We ran PBE+D3(BJ) on ZrSnS$_{3}$Se in P3m1 and found that its formation energy is -0.81 eV per atom. When CsLiTa$_{2}$O$_{6}$ in Amm2 is calculated with r²SCAN (remark: doubtful: it includes the strain energy of another functional's geometry), the formation energy is -2.75 eV per atom. When NaAu$_{3}$Se$_{2}$ in P$\bar{3}$m1 is calculated with vdW-DF-cx, the formation energy is -0.13 eV per atom. When BaCaPb$_{2}$O$_{6}$ in P4/mmm is calculated with r²SCAN (remark: doubtful: it includes the strain energy of another functional's geometry), the formation energy is -1.79 eV per atom. We ran GGA-PBE on Bi$_{2}$LuAlO$_{6}$ in P4/mmm (remark: doubtful: it includes the strain energy of another functional's geometry) and found that its formation energy is -1.76 eV per atom. We ran GGA-PBE on Fe$_{3}$Co$_{2}$Ni$_{7}$ in Pmmm and found that its formation energy is -0.07 eV per atom. We ran GGA-PBE on BaClI in F-43m and found that its formation energy is -2.22 eV per atom. We ran GGA-PBEsol on MnS$_{2}$ in Pnma and found that its formation energy is -0.59 eV per atom. In experiments on MnS2 (Pa-3), the formation enthalpy is -223.9 kJ/mol (298 K). When Ge7SiC8 in P3m1 is calculated with rev-vdW-DF2, the formation energy is 0.66 eV per atom. We ran GGA-PBE on corundum-type In$_{2}$O$_{3}$ and found that its formation energy is -1.54 eV per atom. When it is measured, the formation enthalpy is -925.92 kJ/mol, or -1.9193 eV/atom (α, 298 K). We ran GGA-PBEsol on MgGeCSe in R3m and found that its formation energy is 0.33 eV per atom. We ran revPBE on Ga$_{5}$AlAs$_{6}$ in Cm and found that its formation energy is -0.39 eV per atom. We ran SevenNet-l3i5 (machine-learned potential) on W$_{2}$PdNi in Pmmm and found that its formation energy is 0.07 eV per atom. When Y$_{5}$Fe$_{8}$Ni$_{2}$ in I$\bar{4}$ is calculated with GGA-PBE, the formation energy is -0.14 eV per atom. When GaAlNP in P3m1 is calculated with LDA, the formation energy is -0.60 eV per atom. When Pd$_{4}$GeHf in P$\bar{6}$m2 is calculated with GGA-PBEsol, the formation energy is -0.54 eV per atom.